Relaxed structures from a DFT study of these cases:
- bulk wurtzite ZnO; stress-free
- bulk tetragonal WSi2; stress-free
- a shorted capacitor of wurtzite ZnO (0001) between WSi2(110) electrodes; 8 cation planes thick, tetragonal WSi2 strained to fit the film, abrupt single-domain model

They can include metastable forms, forms that only their symmetry keeps from distorting, and reference structures, such as a clean host or a free molecule. Many lattices were held, and may come from another functional. Learned potentials proposed many of the starting structures, and made any amorphous part.

A periodic stack of film and electrode (56 O, 40 Si, 20 W and 56 Zn atoms), relaxed in r2SCAN+rVV10 with its third lattice vector free:
172
Lattice="-1.6136 8.3847 0 -8.0682 2.7949 0 3.329 0.6178 33.1256" pbc="T T T"
Zn -6.419 5.56 0.008
Zn -1.498 2.666 0.224
Zn -8.316 8.383 0.253
O -4.848 8.42 1.828
O -4.817 2.785 1.926
O -3.287 5.598 1.857
O -1.629 8.369 1.866
O -6.478 5.594 1.967
O -1.608 2.794 2.113
O -8.11 8.384 2.138
Zn -6.466 3.697 2.55
Zn -1.617 0.875 2.613
Zn -3.257 3.771 2.615
Zn -1.712 6.548 2.621
Zn -4.867 6.566 2.558
Zn -6.43 9.324 2.609
Zn -8.042 6.503 2.723
O -6.477 3.725 4.523
O -4.866 6.538 4.522
O -1.639 0.921 4.564
O -3.257 3.75 4.57
O -1.659 6.539 4.572
O -6.465 9.323 4.565
O -8.084 6.52 4.659
Zn -4.868 2.804 5.21
Zn -1.657 2.789 5.217
Zn -6.45 5.576 5.219
Zn -3.268 5.609 5.228
Zn -8.098 8.412 5.212
Zn -4.865 8.382 5.229
Zn -1.626 8.403 5.225
O -4.87 2.803 7.167
O -1.65 2.795 7.178
O -6.472 5.591 7.176
O -3.258 5.6 7.18
O -8.098 8.399 7.174
O -4.869 8.389 7.18
O -1.638 8.396 7.179
Zn -6.476 3.732 7.833
Zn -3.258 3.733 7.826
Zn -0.029 3.733 7.805
Zn -4.869 6.529 7.836
Zn -1.641 6.531 7.827
Zn -6.485 9.325 7.823
Zn -3.255 9.321 7.832
O -6.48 3.733 9.788
O -3.257 3.735 9.783
O -0.03 3.736 9.77
O -4.871 6.531 9.789
O -1.643 6.529 9.784
O -6.484 9.326 9.777
O -3.257 9.321 9.79
Zn -4.865 2.799 10.437
Zn -1.64 2.805 10.429
Zn -6.488 5.6 10.43
Zn -3.257 5.598 10.434
Zn -0.026 5.598 10.43
Zn -4.877 8.395 10.437
Zn -1.64 8.391 10.434
O -4.863 2.79 12.392
O -1.643 2.799 12.388
O -6.487 5.601 12.387
O -3.261 5.595 12.391
O -0.023 5.605 12.388
O -4.884 8.388 12.394
O -1.635 8.392 12.392
Zn -6.468 3.737 13.029
Zn -3.259 3.731 13.041
Zn -0.032 3.743 13.03
Zn -4.874 6.527 13.046
Zn -1.645 6.524 13.035
Zn -3.262 9.313 13.021
Zn -6.485 9.323 13.078
O -6.441 3.749 14.984
O -3.25 3.723 14.998
O -0.048 3.747 14.986
O -4.874 6.512 15.006
O -1.649 6.524 14.99
O -6.482 9.321 15.04
O -3.265 9.277 14.975
Zn -1.641 2.759 15.595
Zn -6.511 5.609 15.636
Zn -3.254 5.586 15.647
Zn -1.608 8.402 15.584
Zn -4.856 2.805 15.696
Zn -0.043 5.602 15.677
Zn -4.871 8.368 15.686
O -1.639 2.623 17.541
O -1.494 8.449 17.525
O -3.241 5.558 17.617
O -0.103 5.623 17.628
O -6.599 5.67 17.594
O -4.864 8.288 17.645
O -4.811 2.825 17.658
Zn 1.666 1.051 18.334
Zn -3.119 3.675 18.31
Zn -0.207 3.749 18.31
Zn -4.908 6.4 18.309
Zn -1.694 6.644 18.305
Zn -3.172 9.136 18.292
Zn -6.489 9.295 18.369
Si 0.777 4.147 20.745
Si -0.785 5.998 20.714
Si -4.078 9.686 20.711
Si 0.01 1.775 20.811
Si -4.014 3.151 20.76
Si -3.257 5.523 20.809
Si -4.854 7.378 20.802
Si -0.004 8.297 20.765
W -1.62 3.652 20.91
W -5.654 5.042 20.936
W -2.431 7.838 20.914
W -6.464 9.238 21.066
Si -0.817 2.715 23.117
Si 1.606 3.184 23.137
Si -4.846 4.12 23.139
Si -2.425 4.584 23.115
Si -1.615 6.905 23.121
Si -3.239 8.779 23.127
W -0.006 5.037 23.231
W -4.036 6.451 23.208
Si 0.789 7.381 23.193
Si -5.648 8.302 23.198
W -0.818 9.237 23.205
W -4.849 10.644 23.225
Si -0.013 1.786 25.473
Si -4.054 3.186 25.48
W -1.623 3.645 25.467
Si 0.811 4.103 25.481
W -5.661 5.047 25.489
Si -3.237 5.51 25.468
Si -0.822 5.982 25.48
Si -4.856 7.379 25.493
W -2.432 7.843 25.482
Si -0.007 8.303 25.476
W -6.463 9.235 25.498
Si -4.038 9.689 25.477
Si -2.436 4.589 27.749
W -0.006 5.049 27.725
W -4.045 6.439 27.737
W -4.859 10.644 27.722
Si -0.824 2.721 27.77
Si -4.869 4.128 27.798
Si -1.627 6.914 27.789
Si 0.824 7.351 27.795
W -0.817 9.23 27.767
Si 1.603 3.206 27.929
Si -5.635 8.285 27.938
Si -3.268 8.774 27.885
Si -0.128 1.81 29.932
Si -4.031 3.159 29.995
W -1.669 3.69 29.958
Si -3.35 5.533 29.982
Si -0.708 5.938 29.993
Si 0.045 8.227 29.984
W 1.723 6.438 30.135
W -2.357 7.793 30.105
W 2.307 2.19 30.171
Si 0.694 4.156 30.8
Si -4.836 7.314 30.848
Si -3.876 9.752 30.831
O -1.676 7.255 32.325
O 1.832 1.622 32.371
O 1.616 7.045 32.428
O 0.295 4.247 32.523
O -3.024 4.35 32.506
O -3.404 9.871 32.531
O -4.754 7.186 32.594
Zn -0.065 6.262 32.998
Zn -1.484 9.089 32.963
Zn -6.274 11.748 32.982
Zn -1.466 3.403 33.092
